amorphous HfO2 with 6.7 F atoms/nm², surface Hf atom (bonded to 7 O, and to F of the adsorbate; 3.8 Å below the adsorbate-free surface's top heavy atom) beside intact adsorbed BF3, coverage 0.84 per nm²
functional: r²SCAN on r²SCAN+rVV10 geometries
remark: one small patch, and a learned potential made the glass; the surface is metastable, as it has a lower form
atoms-in-molecules (AIM) charge on Hf in the ground state: 2.67 e
Bader charge of Hf with the core hole (hole charge included): 2.80 e

Ti2N (P42/mnm), anti-rutile-type structure, in tension along [100], other stresses relaxed
functional: r2SCAN
Ti-N bond length (most elongated bond of this type) under a tensile strain of 0%: 2.072 Å
Ti-N bond length (most elongated bond of this type) under a tensile strain of 1%: 2.078 Å
Ti-N bond length (most elongated bond of this type) under a tensile strain of 2.5%: 2.092 Å
Ti-N bond length (most elongated bond of this type) under a tensile strain of 5%: 2.121 Å
Ti-N bond length (most elongated bond of this type) under a tensile strain of 7.5%: 2.155 Å
Ti-N bond length (most elongated bond of this type) under a tensile strain of 10%: 2.194 Å

gas-phase ligand exchange Ta((CH3)3CN)(N(CH3)2)3 + BCl3 → Ta((CH3)3CN)(N(CH3)2)2Cl + BCl2N(CH3)2
functional: r²SCAN-D4//ωB97X-D3(BJ)
remark: not checked against measurements
TS enthalpy at 298 K relative to separated reactants (singlet pathway, step 2 of 2): -135.3 kJ/mol

clean Cu2O(111) surface, surface Cu atom (bonded to O; 1.1 Å below the adsorbate-free surface's top heavy atom; one of 4 alike) beside reacted 1,3-dimethylimidazol-2-ylidene (turned into C5H8N2O (with O from the slab, with no bond to the surface)), coverage 0.81 per nm²
functional: r²SCAN ΔSCF on r²SCAN+rVV10 geometries
remark: its lab check passed, but had no case like this; another termination may be more stable; the surface is metastable, as it has a lower form; includes a rearrangement of the slab; its calibration, in a metal, may not carry over; other products may be lower; less sure for a transition metal in a compound
BE(Cu 2p3/2) relative to E_vac of the surface prior to adsorption (single-line experimental calibration): 937.57 eV

gas-phase protolysis Ta((CH3)3CN)(N(CH3)2)3 + CH3CH(CH3)OH → Ta(CH3CH(CH3)O)((CH3)3CN)(N(CH3)2)2 + HN(CH3)2
functional: ωB97M-V//ωB97X-D3(BJ)
κ_Eck at 100 °C for the highest-lying TS: 1
κ_Eck at 200 °C for the highest-lying TS: 1
κ_Eck at 300 °C for the highest-lying TS: 1
κ_Eck at 400 °C for the highest-lying TS: 1

wurtzite AlN, pair made of a lithium-for-aluminum substitution and a carbon-for-nitrogen substitution (LiAl–CN), charge 0, spin 1/2, about Cs symmetry, nucleus: C with 1 N at 1.55 Å and 4 Al at 1.90 to 2.27 Å, part of the defect and with the most spin
functional: HSE06
remark: this charge is never the stable one
¹³C Fermi contact term a: 48.9 MHz
b(¹³C) (where A∥ = a + 2b): 55.2 MHz
local spin population from Voronoi analysis: 0.589 electrons
net s-electron spin within the atom's projector augmented-wave sphere: 0.018 electrons
PAW-sphere p spin population of the atom: 0.299 electrons

homogeneous gas-phase protolytic reaction between TiCl2F2 and HF producing TiClF3 and HCl
functional: ωB97X-D3(BJ)
molar activation entropy from infinitely separated reactants along the singlet reaction path at 1 bar and 298 K: -138.6 J/(mol K)
ΔE_ZPE (singlet TS minus separated reactants): -3.2 kJ/mol

TiN (Fm-3m), freestanding 1.06-nm-thick (100)-oriented thin film, 5 atomic layers, with 5.6 Cl atoms/nm² adsorbed in an ordered layer on the top face
functional: RPBE on rescaled r²SCAN geometries
remark: not checked against measurements
chlorine adsorption energy ΔE_ads per adatom (referenced to ½ Cl2, negative if favorable, without zero-point correction): -1.88 eV

reaction Zr(CH3CH(CH2)CH3)Br3* + H* → ZrBr3* + CH3CH(CH3)CH3* on Al-terminated D023-ZrAl3(110)
functional: optB88-vdW//rev-vdW-DF2
remark: the same calculation in rev-vdW-DF2 missed its lab check
E_act vs. separately adsorbed reactants: 0.75 eV

bare C54-TiSi2(001), C atom (bonded to 2 H, N and C; one of 4 alike) of intact adsorbed Hf(NEtMe)4, coverage 0.64 per nm²
functional: PBEsol ΔSCF on r²SCAN+rVV10 geometries
remark: not checked against measurements; the thin slab distorts; the surface is metastable, as it has a lower form; the hole is probably overscreened in this small cell; a charge-transfer final state, so the main line may lie higher
core-level C 1s binding-energy shift (relative to C bonded to 2 H, N and C in gaseous Hf(NEtMe)4, after adding the adsorbate-free surface's work function): -0.37 eV

HfSiO4 (I41/amd), Cu on Hf's site, charge 0, spin 3/2, about Cs symmetry, nucleus: O with 1 Si at 1.64 Å, 1 Cu at 2.02 Å and 1 Hf at 2.27 Å, 2.02 Å from the atom with the most spin
functional: r²SCAN on HSE06 geometries
remark: a lower, rearranged state exists; the ground state is unsure; in a test radical the isotropic part was over 25% off the all-electron value
a_iso(¹⁷O): -25.5 MHz
axial component of the ¹⁷O hyperfine tensor, (A∥ − A_iso)/2: -5.97 MHz

bare Mo(211) following bromine adsorption, 6.2 × 10¹⁴ cm⁻² Br added, reaction HBr(g) → Br(surface) + 1/2 H2(g), 0.97 nm² cell
functional: RPBE//r²SCAN+rVV10
remark: r2SCAN+rVV10 missed its lab check; r2SCAN+rVV10's magnetism here may be an artefact
mean ΔE_rxn from zero up to this coverage: -1.86 eV

gas-phase dissociative ionization e⁻ + CrO2Et2 → Cr(O)Et2 + O⁺ + 2 e⁻
functional: CCSD(T)//ωB97X-D3(BJ)
remark: not checked against measurements; some of this molecule's thresholds have a large triples correction
thermodynamic energy threshold E_thr at 0 K: 19.27 eV

amorphous multicomponent oxide with In, Ga and Zn cations in a mole ratio of 1:4:1, O atom (neighbours Ga at 1.85 Å (which has 4 O), Ga at 1.90 Å (5 O), In at 2.12 Å (6 O); 3.77 Å from the defect) at an O vacancy (charge +2; the missing O was bonded to 2 Ga and 1 Zn; nearest metals Zn at 2.0 Å, Ga at 2.4 Å, Ga at 3.0 Å, Zn at 3.5 Å and In at 3.6 Å)
functional: LAK on r²SCAN geometries
remark: such values missed their lab check; a learned potential made the glass
C_Q (e²qQ/h) of ¹⁷O: 4.72 MHz
asymmetry parameter η of the electric field gradient tensor: 0.38

Ce-doped polar orthorhombic HfO2 (Pca2₁) with Ce on 12.5% of cation sites, clamped to the polar phase's (111) plane at 0% biaxial strain, in its own lowest orientation, one quasi-random Hf28Ce4O64 cell
functional: r2SCAN
remark: not checked against measurements
theoretical E_gap (counting any defect levels): 2.25 eV

gaseous IrCl2Br2, name: dibromodichloroiridium
functional: G0W0@ωB97X-D3(BJ)//ωB97X-D3(BJ)
remark: not checked against measurements; a ground state's spin is unsure
E_B of occupied level 7 (numbered from the HOMO, degenerate levels grouped): 11.1 eV
E_B of occupied level 8 (numbered from the HOMO, degenerate levels grouped): 11.4 eV
E_B of occupied level 9 (numbered from the HOMO, degenerate levels grouped): 12.2 eV
E_B of occupied level 10 (numbered from the HOMO, degenerate levels grouped): 12.5 eV
E_B of occupied level 11 (numbered from the HOMO, degenerate levels grouped): 12.8 eV
E_B of occupied level 12 (numbered from the HOMO, degenerate levels grouped): 13.6 eV

homogeneous gas-phase protolytic reaction between Ti(OH)Br3 and H2O producing Ti(OH)2Br2 and HBr
functional: transition-state theory with Eckart tunneling on r²SCAN-D4//ωB97X-D3(BJ)
remark: the same calculation in ωB97M-V missed its lab check on rates
log10 k at 100 °C (high-pressure limit, k in cm³ molecule⁻¹ s⁻¹): -17.3
log10 k at 200 °C (high-pressure limit, k in cm³ molecule⁻¹ s⁻¹): -16.5
log10 k at 300 °C (high-pressure limit, k in cm³ molecule⁻¹ s⁻¹): -16.0
log10 k at 400 °C (high-pressure limit, k in cm³ molecule⁻¹ s⁻¹): -15.5

sublimation Mn2(C7H12N3)2(C5H5)2(s) → Mn2(C7H12N3)2(C5H5)2(g) (C7H12N3 has SMILES C1CN=C2[N-]CCCN2C1), molecular crystal, space group P-1, 1 formula unit per primitive cell
functional: r²SCAN+rVV10//rev-vdW-DF2
remark: the same calculation in rev-vdW-DF2 missed its lab check on differences between like compounds; the crystal's bond lengths may be wrong, to judge by measurements
static sublimation energy without vibrational contributions: 192.4 kJ/mol
ΔH_subl at T = 298 K: 186.6 kJ/mol

ZnInGaO4 (R3m), Au on In's site, ordered model, neutral, 1e20 defects/cm³, 300 K, relaxation-time approximation
functional: HSE06 (partly with r²SCAN force constants) + T-matrix and Boltzmann transport
remark: the same calculation in r2SCAN missed its lab check; the real, disordered material conducts heat much less well
ν at 50% cumulative κ_L: 1.7 THz
phonon MFP Λ at κ_cum/κ_L = 50%: 180 nm

reaction intermediate for cleavage of the Ga–N bond in GaF2(H2O)-NHGa(OH)2(H2O) (GaN cluster model) by H3PO4 in aqueous solution, 3 further explicit waters, etchant at 1 mol/L, a path on which the metal first binds the new group; at this point: with the bond whole and a new group other than water on the metal
functional: B3LYP-D4/C-PCM
r(Ga–N_leaving): 2.012 Å

Al7BN8 (Cm), iron at an interstitial site (Fe_i), an ordered alloy
functional: r2SCAN
remark: this charge state isn't settled
net atomic charge of Fe from Bader analysis, defect charge state -1: 0.40 e

wurtzite GaN (P63mc), B on Ga's site next to interstitial N, charge +3, Cs symmetry, local vibrational mode: the 3rd highest of 13
functional: PBEsol at r²SCAN's lattice
harmonic vibrational wavenumber: 1162 cm-1

a Zn vacancy with added 2 H near the interface of amorphous Al2O3 on ZnO(11-20), 2.3 Å into the ZnO from interface 1
functional: TASK
remark: one site in one model; shallow levels aren't counted
defect charge q stable over the whole ZnO bandgap: 0.00 e

bilayer of H-WSeTe (Te-W-Se from the bottom) on H-WSeTe (Se-W-Te from the bottom) in AbA CbC stacking, sites lettered from the bottom, anions in capitals
functional: optB86b-vdW
remark: not checked against measurements
interlayer shear frequency ω_S in the rigid-layer model: 5.9 cm-1
interlayer breathing mode of rigid layers: 20.9 cm-1

the gas-phase protolysis SiH2Cl2 + H2 → SiH3Cl + HCl
functional: ωB97M-V//ωB97X-D3(BJ)
enthalpy change of the reaction at 298 K: 82.2 kJ/mol
molar Gibbs energy change on reaction at 100 °C and a pressure of 1 bar: 74.8 kJ/mol
molar Gibbs energy change on reaction at 200 °C and a pressure of 1 bar: 73.1 kJ/mol
molar Gibbs energy change on reaction at 300 °C and a pressure of 1 bar: 71.7 kJ/mol
molar Gibbs energy change on reaction at 400 °C and a pressure of 1 bar: 70.4 kJ/mol

bixbyite In2O3 (Ia-3), vanadium (V, which isn't a vacancy) on In's site, charge +1, spin 1/2, on the In site with 6 O at a mean 2.19 Å, about C2 symmetry, nucleus: In with 6 O at 2.11 to 2.38 Å, 3.39 Å from the atom with the most spin, mean of 2 alike
functional: HSE06
remark: the isotropic part lacks core polarization
smallest-magnitude principal value of the ¹¹⁵In hyperfine tensor: 22.9 MHz
A(¹¹⁵In) principal value (second largest in magnitude): 23.1 MHz
¹¹⁵In hyperfine A-tensor eigenvalue with the largest absolute value: 24.6 MHz

subsurface interstitial S under the Pt(111) surface, 2.1 S atoms/nm², most stable site 2.15 to 4.3 Å deep
functional: rev-vdW-DF2
remark: in this small cell a structure with slid planes lies lower
S vib. freq. (fixed host, min. of 3 modes): 344 cm-1
S vib. freq. (fixed host, 2nd highest of 3 modes): 344 cm-1
highest of the three vibrational frequencies of S (host atoms fixed): 404 cm-1

clean MgO(100) surface, N atom (bonded to 2 C and Zr, and to Mg of the surface; N-C 1.46 Å, N-Zr 2.09 Å, N-surface Mg 2.45 Å) of intact adsorbed Zr(NMe2)4, coverage 0.71 per nm²
functional: HSE06 ΔSCF on r²SCAN+rVV10 geometries
remark: its lab check passed, but had no case like this
BE(N 1s) relative to E_vac of the surface prior to adsorption (single-line experimental calibration): 402.73 eV

CH2CCHNH2 on the (101) face of Al/Cu-terminated θ-CuAl2
functional: rev-vdW-DF2
remark: this method missed its lab check
adsorption energy E_ads (negative = bound): -2.20 eV
formation energy relative to CH4(g), NH3(g) and H2(g): 3.20 eV

(101) surface of α-cristobalite SiO2 with 4.9 Q³ silanols/nm², band of the O-H stretch of weakly hydrogen-bonded OH bonded to Si (the higher in wavenumber of 2 such; 3 modes per cell) at the reacting site before the step O-H* + SiPh(OMe)3 → O-SiPh(OMe)2* + MeOH, 1.6 nm² cell
functional: r²SCAN+rVV10
remark: such values missed their lab check in r2SCAN+rVV10; rough for a hydrogen-bonded group
fundamental frequency in the Morse oscillator model: 3582 cm-1

AlSb (F-43m) with Se on 3.12% of the Sb sites (5.4×10²⁰ cm⁻³), periodic array of neutral dopants, at the undoped r2SCAN+rVV10 lattice, no spin-orbit coupling
functional: TASK on r²SCAN geometries
remark: not checked against measurements; its carriers are neither clearly free nor bound
L-valley offset from the conduction band edge in the undoped material: 0.373 eV
undoped-host Γ-valley offset E_Γ − E_c: 0.956 eV

alpha-Al2O3 (R-3c), F on O's site next to Zn on Al's site, charge +1, spin 1/2, about C1 symmetry, nucleus: Zn with 4 O at 1.88 to 2.17 Å, part of the defect, 2.4 Å from the atom with the most spin
functional: r²SCAN on HSE06 geometries
remark: the isotropic part lacks core polarization
⁶⁷Zn Fermi contact parameter a: -23.5 MHz
b(⁶⁷Zn) (hyperfine convention A∥ = a + 2b): -6.17 MHz